Simulation summary

Crystal & Symmetry & Case & Theory & Remark & Principal ¹⁷⁷Hf hyperfine value (smallest in size) [MHz] & Principal ¹⁷⁷Hf hyperfine value (middle in size) [MHz] & Principal ¹⁷⁷Hf hyperfine value (largest in size) [MHz] \\
\hline
monoclinic hafnium(IV) oxide & P2$_{1}$/c & vacancy–Ti defect pair (V$_{\mathrm{O}}$–Ti$_{\mathrm{Hf}}$), charge 0, spin 1, on the O site with 3 Hf at a mean 2.08 Å, about C1 symmetry, nucleus: Hf with 7 O at 2.05 to 2.25 Å, 6.19 Å from the atom with the most spin & hybrid DFT (HSE06) & hardly checked against measurements for such a metal; the isotropic part lacks core polarization & 4.80 & 4.95 & 5.54 \\